DFT results

Calculations on an O atom (bonded to 3 Ga; 2.81 Å from the defect) at an O vacancy holding two H (charge +2; as one H on metal and a hydroxyl; the missing O was bonded to 2 In and 2 Ga; nearest metals Ga at 1.8 Å, Ga at 1.9 Å, In at 2.7 Å, In at 3.2 Å and Ga at 3.5 Å) in amorphous In-Ga mixed oxide with a molar In-to-Ga ratio of 2:1 with r²SCAN (remark: such values missed their lab check; a learned potential made the glass; includes a lasting rearrangement of the glass) yield a quadrupole coupling C_Q of ¹⁷O of 7.06 MHz and a field-gradient asymmetry η of 0.43.

Calculations on an O atom (bonded to 1 In and 2 Ga at 1.84 to 2.21 Å) in a-InGaZnO (In:Ga:Zn = 2:3:1) (defect-free, quenched sample 7) with r2SCAN with semicore states (remark: such values missed their lab check; a learned potential made the glass) yield a quadrupole coupling C_Q of ¹⁷O of -2.88 MHz.